β-SiC, B_Si center, charge -1, no free-carrier scattering by HSE06 (partly with r²SCAN force constants) + T-matrix and Boltzmann transport (remark: the same calculation in r2SCAN missed its lab check on dopants that give free carriers; the defect's scattering is probably a little low) → k_L (300 K, defect conc. 1e17 cm⁻³) 541 W/(m·K), phonon thermal conductivity at 300 K and a defect density of 1 × 10¹⁸ cm⁻³ 540 W/(m·K), κ_ph (T = 300 K, n_def = 1 × 10¹⁹ cm⁻³) 525 W/(m·K), phonon thermal conductivity at 300 K and a defect density of 1 × 10²⁰ cm⁻³ 438 W/(m·K), κ_lat(300 K) at a defect concentration of 1×10²¹ cm⁻³ 255 W/(m·K)
diamond (C), Na_C center, neutral, 3 unpaired electrons by HSE06 (partly with r²SCAN force constants) + T-matrix and Boltzmann transport (remark: the same calculation in r2SCAN missed its lab check; leaves out scattering by the defect's spin or reorientation; from a small supercell, whose images affect the defect strongly; rough, as an atom is too loosely held to be harmonic) → k_L (300 K, defect conc. 1e17 cm⁻³) 2580 W/(m·K), phonon thermal conductivity at 300 K and a defect density of 1 × 10¹⁸ cm⁻³ 2440 W/(m·K), κ_ph (T = 300 K, n_def = 1 × 10¹⁹ cm⁻³) 1750 W/(m·K), phonon thermal conductivity at 300 K and a defect density of 1 × 10²⁰ cm⁻³ 595 W/(m·K)
w-AlN, Zn_i center, neutral, averaged over directions by r²SCAN + T-matrix and Boltzmann transport (remark: this method missed its lab check) → k_L (300 K, defect conc. 1e17 cm⁻³) 343 W/(m·K), phonon thermal conductivity at 300 K and a defect density of 1 × 10¹⁸ cm⁻³ 330 W/(m·K), κ_ph (T = 300 K, n_def = 1 × 10¹⁹ cm⁻³) 258 W/(m·K), phonon thermal conductivity at 300 K and a defect density of 1 × 10²⁰ cm⁻³ 114 W/(m·K), κ_lat(300 K) at a defect concentration of 1×10²¹ cm⁻³ 36.3 W/(m·K)
monoclinic Ga2O3, P_O center, threefold (two tetrahedral Ga neighbors) O site, charge -1, P relaxed off the site, no free-carrier scattering, averaged over directions by HSE06 (partly with r²SCAN force constants) + T-matrix and Boltzmann transport (remark: the same calculation in r2SCAN missed its lab check on dopants that give free carriers; the defect's scattering is probably a little low) → k_L (300 K, defect conc. 1e17 cm⁻³) 16.2 W/(m·K), phonon thermal conductivity at 300 K and a defect density of 1 × 10¹⁸ cm⁻³ 16.2 W/(m·K), κ_ph (T = 300 K, n_def = 1 × 10¹⁹ cm⁻³) 15.7 W/(m·K), phonon thermal conductivity at 300 K and a defect density of 1 × 10²⁰ cm⁻³ 12.8 W/(m·K), κ_lat(300 K) at a defect concentration of 1×10²¹ cm⁻³ 6.85 W/(m·K)
α-Al2O3 (No. 167), Hf_Al center, neutral, 1 unpaired electron, 1e20 defects/cm³, averaged over directions by r²SCAN + T-matrix and Boltzmann transport (remark: this method missed its lab check; leaves out scattering by the defect's spin or reorientation; may not be converged in the phonon mesh) → κ_lat at 300 K with the defects modeled as pure mass disorder 28.0 W/(m·K), lattice thermal conductivity at 300 K with defect scattering from force-constant changes only 35.4 W/(m·K)
β-Si3N4, Er_Si center, charge -1, no free-carrier scattering, 1e20 defects/cm³, averaged over directions by r²SCAN + T-matrix and Boltzmann transport (remark: this method missed its lab check on dopants that give free carriers; this method makes the pure crystal's conductivity far too high) → κ_lat at 300 K with the defects modeled as pure mass disorder 71.1 W/(m·K)
ZnInGaO4 (No. 160), Sb_In center, ordered model, charge +2, no free-carrier scattering, averaged over directions by PBEsol (partly with r²SCAN force constants) + T-matrix and Boltzmann transport (remark: the same calculation in r2SCAN missed its lab check on dopants that give free carriers; the defect's scattering is probably a little low; the real, disordered material conducts heat much less well) → k_L (300 K, defect conc. 1e17 cm⁻³) 23.2 W/(m·K), phonon thermal conductivity at 300 K and a defect density of 1 × 10¹⁸ cm⁻³ 23.2 W/(m·K), κ_ph (T = 300 K, n_def = 1 × 10¹⁹ cm⁻³) 23.0 W/(m·K), phonon thermal conductivity at 300 K and a defect density of 1 × 10²⁰ cm⁻³ 21.2 W/(m·K), κ_lat(300 K) at a defect concentration of 1×10²¹ cm⁻³ 14.9 W/(m·K)